When a neutral Te vacancy (site 4 of 4) in BiSb3Se2Te4 in Cm (30-atom cell, from the pure elements) is calculated with PET-MAD-S 1.6+D3(BJ) (machine-learned potential), the formation enthalpy is 1.85 eV.
We ran PBE+D3(BJ) on a sheet of Pt3Se4Te2 in P3m1 (1 layer) and found that its avg. NN distance rNN is 2.579 angstrom, its thickness between the outermost atoms is 12.61 angstrom and its lattice constant a is 3.855 angstrom.